DFT results

Sb6 adsorbed on single-layer 1T-PtSe2, lowest-energy isomer identified, without surface reaction / rev-vdW-DF2 (remark: the same calculation in r2SCAN+rVV10 missed its lab check) / cohesive energy per atom of the adsorbed cluster, including its bonding to the surface, vs. free atoms (positive = bound) 2.56 eV / E_4 + E_2 − E_N (adsorbed clusters, N the total number of atoms) 1.18 eV / E_3 + E_3 − E_N (adsorbed clusters, N the total number of atoms) 1.84 eV
As_Si–H complex near the interface of HfO2/SiO2 on Si0.75Ge0.25(001) strained to Si, Si0.75Ge0.25 side, 3.1 Å from interface 1, i.e. the upper (001) face of Si0.75Ge0.25 meeting SiO2 / HISS (remark: one site in one model; not checked against measurements) / energy released on binding a free H atom, with the defect in charge state +1 both before and after 0.77 eV
B1 magnesium oxide, vacancy–gallium complex (V_Mg–Ga_Mg), charge 0, spin 1/2, about Cs symmetry, nucleus: O with 5 Mg at 2.00 to 2.06 Å, 3.05 Å from the atom with the most spin, mean of 2 alike / r²SCAN on HSE06 geometries (remark: HSE06, which gave the structure, may spread the hole too far) / ¹⁷O NQCC 0.97 MHz / Voronoi spin population of the atom 0.058 electrons
reaction of the SiGe model cluster Ge(SiH3)2(OH)-SiH3 with HF2⁻ and NH4⁺ in water that breaks the Ge–Si bond, extra explicit H2O: 3, etchant: 1 mol/L, preassociated, pathway: direct, no adduct / LC-ωPBE-D3(BJ)/SMD//B3LYP-D4 (remark: this method missed its lab check; the change with temperature is unreliable; ωB97M-V's barriers for Ge and SiGe are far above those from measured etch rates) / log10 k (Eyring, per bond, k in s⁻¹, 80 °C, 1 M preassociated etchant) -13.9
ScF3(100) at its sixfold site, ligand transfer F* + SiCl2(CH3)2 → Cl* + SiFCl(CH3)2, which hands Cl to a top Sc atom (originally bonded to 6 F), 1.62 nm² cell / r²SCAN+rVV10 (remark: other bonds change too) / ΔE_ZPE for the reaction, from isolated reactants to isolated products 0.02 eV
amorphous InGaZnO_x (In/Ga/Zn molar ratio 1/3/6), O atom (bonded to 4 Zn at 1.92 to 2.32 Å), quenched sample no. 8, free of defects / DFT-r2SCAN (remark: such values missed their lab check; a learned potential made the glass) / ¹⁷O quadrupole coupling constant (C_Q) 2.41 MHz / electric field gradient asymmetry parameter 0.77
a bilayer of GaSe-type Ga2SSe (Se-Ga-Ga-S from the bottom) on GaS in AbbA BaaB stacking, sites lettered from the bottom, anions in capitals, strained to a common lattice / optB86b-vdW (remark: not checked against measurements; sensitive to the choice of valence shells) / vdW gap d_vdW (atomic plane to atomic plane) 3.225 Å
bare monoclinic HfO2(-111), reaction BCl3 → BCl2* + Cl* (dissociative adsorption), A_cell = 1.31 nm² / rev-vdW-DF2//r²SCAN+rVV10 (remark: not checked against measurements) / adsorption energy prior to reaction (negative values indicate binding) -2.63 eV / product energy relative to the isolated reactants -2.54 eV / ΔE_rxn relative to the separated reactants, best site found -2.59 eV
O diffusion along the Σ17 (530)[001] symmetric tilt grain boundary in bcc Mo / DFT-r2SCAN (remark: this method missed its lab check) / barrier to interstitial diffusion of O along [001] 1.13 eV / barrier to interstitial diffusion of O along [3-50] 1.27 eV
cubic MgZn7Se8 (space group F-43m), platinum on the magnesium site, alloy with an ordered atomic arrangement / DD-RSH-CAM (remark: spin-orbit coupling matters here, and is left out; less sure for a partly filled d or f shell; a charge may not be stable) / (2-/-) double acceptor level above the valence band 3.03 eV / (2-/-) double acceptor level below the conduction band 0.17 eV
amorphous Ga-Zn-O with Ga:Zn = 2:1, O atom (neighbours Ga at 1.85 Å (which has 4 O), Ga at 1.92 Å (4 O), Zn at 1.95 Å (3 O); 1.98 Å from the defect) at an O vacancy (charge +2; the missing O was bonded to 2 Ga and 1 Zn; nearest metals Ga at 2.3 Å, Zn at 2.3 Å, Ga at 2.4 Å, Ga at 3.1 Å and Ga at 3.4 Å) / LAK on r²SCAN geometries (remark: such values missed their lab check; a learned potential made the glass) / ¹⁷O quadrupole coupling constant (C_Q) 5.18 MHz / electric field gradient asymmetry parameter 0.51
orthorhombic nickel monosilicide (NiSi) (space group Pnma), self-supporting film (orientation (001), thickness 1.11 nm), 16 atomic layers, Si termination top and bottom, bulk-truncated d_12(Si–Ni) = 0.59 Å, ordered Cl adatoms (5.9 nm⁻²) on the top face only, 300 K, I ∥ [100] / PBEsol on rescaled r²SCAN geometries (remark: not checked against measurements) / width-normalized ballistic conductance 6.58 G₀/nm / specific ballistic conductance G_b/A 0.458 ×10¹⁵ S/m² / ballistic conductance per area normalized to the bulk value 0.701 / ratio of electrical conductivity to that of the bulk for a common constant relaxation time 0.418 / ballistic conductance ratio G/G_clean (same crystallographic direction) 1.03
hydroxylated wurtzite ZnO(10-10) (OH_t 3.0 nm⁻², OH_br 3.0 nm⁻², H2O 3.0 nm⁻²), Si atom (in C3H9Si; bonded to 3 C, and to O of the surface) of the adsorbed product of the step O-H* + SiMe3(NMe2) → O-SiMe3* + HNMe2, surface concentration Γ = 0.75 nm⁻² / PBEsol ΔSCF on r²SCAN+rVV10 geometries (remark: not checked against measurements; the product may have lower forms) / Si 2p3/2 core-electron binding energy shift (ΔCEBE) from Si attached to N and 3 C in an isolated Me3SiNMe2 molecule -0.90 eV
amorphous In-Ga-Zn oxide (In:Ga:Zn = 5:1:3), O atom (bonded to 4 In; 3.28 Å from the defect) at an O vacancy holding one H (charge +1; as H on metal; the missing O was bonded to 2 In and 2 Zn; nearest metals Zn at 1.9 Å, Zn at 2.0 Å, In at 2.2 Å, In at 2.4 Å and Ga at 3.3 Å) / DFT-r2SCAN (remark: not checked against measurements; a learned potential made the glass; without the cell's charged background, about 0.2 eV higher per unit of positive charge; with the core hole its sign may differ) / O 1s binding energy shift without final-state effects, relative to the O average in the defect-free film 0.14 eV / initial-state contribution to the O 1s binding energy shift, referenced to the same atom with no defect present 0.12 eV
β-Si3N4(0001) with surface densities of 6.0 nm⁻² for NH2 and 6.0 nm⁻² for NH, band of the rock of CH3 bonded to Si (the higher in wavenumber of 2 such; 2 modes per cell) at the reacting site after the step N-H* + SiMe3(NMe2) → N-SiMe2(NMe2)* + CH4, 1.5 nm² per periodic cell / DFT-PBEsol (remark: such values missed their lab check in r2SCAN+rVV10; the product may have lower forms) / intensity-weighted ⟨ν̃_harm⟩ 823 cm-1
nitrogen on the oxygen site with added hydrogen near the interface of a-HfO2 on a-In3GaZn2O8, d_int = 0.5 Å (in a-In3GaZn2O8, from interface #1) / DFT-r2SCAN (remark: one site in one model; includes a wider rearrangement of the stack; its depth differs with its charge; the passivant doesn't stay bonded at the defect; a nearby site is lower; a lower state of another sort isn't counted; not checked against measurements) / energy released on binding a free H atom, with the defect in charge state +4 both before and after 3.60 eV
gas-phase abstraction Ru(dmbd)(CO)3 + Br → Ru(CH3C(CH2)C(CH2)CH2)(CO)3 + HBr, dmbd: 2,3-dimethylbutadiene / transition-state theory with Eckart tunneling on PW6B95-D3(BJ)//ωB97X-D3(BJ) (remark: not checked against measurements) / log10 k_HPL at 100 °C (k in cm³/molecule/s) -14.0 / log10 k_HPL at 200 °C (k in cm³/molecule/s) -13.7 / log10 k_HPL at 300 °C (k in cm³/molecule/s) -13.4 / log10 k_HPL at 400 °C (k in cm³/molecule/s) -13.2
orthorhombic platinum silicide (PtSi) (space group Pnma), MnP-type cell with c > a > b, [100] shear loading on (010), otherwise stress-free / RPBE (remark: in r2SCAN the structure is unstable, or nearly so, even before it's strained) / true shear stress at a shear strain of 21% 4.91 GPa / true shear stress at a shear strain of 24.5% 5.32 GPa / true shear stress at a shear strain of 28% 5.67 GPa / true shear stress at a shear strain of 29.8% 5.79 GPa / true shear stress at a shear strain of 30.6% 5.80 GPa
slab model of the orthorhombic Pca21 ZrO2 (111) surface (free-standing, 6 cation layers), P ∥ c, 1 OH⁻ (positive face) and 1 H⁺ (negative face) per 46 Å² cell, with 2 Y in place of Zr and 1 missing O, dopants in the −P face's outermost cation layer / LDA on r²SCAN+rVV10 geometries (remark: not checked against measurements; includes a lasting rearrangement of the host) / solution energy relative to bixbyite Y2O3 and monoclinic ZrO2 -0.473 eV per Y
a 3-atom Al cluster on α-cristobalite SiO2(101) with 2.4 OSiMe3 and 2.4 OH per nm², lowest heaped or upright form / r²SCAN+rVV10 (remark: may include a change of the surface itself; an atom lies within the surface) / shortest intracluster Al–Al distance 2.45 Å / nearest-neighbor distance to a surface O atom 2.00 Å / Bader net charge on the supported cluster (positive = electron-deficient) 0.23 e / total Hirshfeld spin moment of the cluster 0.8 μB / E_adh, frozen free-cluster reference (positive = bound) 0.67 eV
aqueous conversion of [Zn(H2PO4)3(H2O)3]⁻ (octahedral, singlet, ligand bound by 2 phosphoryl O and 1 phosphoryl OH, protonated at coordinated phosphoryl O and phosphoryl O ×5) to [Zn(H2PO4)3(H2O)2]⁻ (trigonal bipyramidal, singlet, ligand bound by 3 phosphoryl O, protonated at phosphoryl O ×6), balanced by liquid water; ligand, in any protonation state: phosphate / r²SCAN-D4/SMD//B3LYP-D4 with no outer waters (remark: not checked against measurements) / standard-state Gibbs free energy change (25 °C) 7.8 kJ mol⁻¹
polar Pca2_1 HfO2(001) slab between the Ti faces of two TiN(111) electrodes shorted together, 8 cation planes thick, rock-salt TiN strained to fit the film, abrupt single-domain model, polarization counted from cubic fluorite, with 1 O added for each outermost cation at its top interface, polarized toward the top interface / PBEsol with a finer k-mesh on r²SCAN+rVV10 geometries (remark: not checked against measurements; includes any change in the interface's reconstruction) / ΔE vs. stoichiometric interface (ref. O2, 0 K, no correction) -5.16 eV per O added
Br-covered Si(111) at 5.2 Br atoms/nm², starting from the clean (2×2) reconstruction with adatoms and rest atoms, removal of one surface atom as SiBr4(g), 1.53 nm² slab cell / r²SCAN+rVV10 (remark: not checked against measurements; a rebuilt layer, which a real surface needn't reach; an upper bound) / removal energy at the easiest site found, with any ligands taken from the surface 5.32 eV
amorphous Ga-Zn oxide (Ga:Zn = 5:1), O atom (of a hydroxyl; neighbours Ga at 1.87 Å (which has 4 O), Ga at 1.91 Å (4 O); H at 0.988 Å; 0.99 Å from the defect) at two interstitial H from a split H2 (charge 0; as one H on metal and a hydroxyl; the metals nearest to either H are Ga at 1.6 Å, Ga at 2.4 Å, Ga at 2.5 Å, Zn at 2.8 Å and Ga at 3.0 Å) / r²SCAN ΔSCF (remark: a learned potential made the glass) / O 1s BE shift vs. mean O BE of the defect-free film 1.78 eV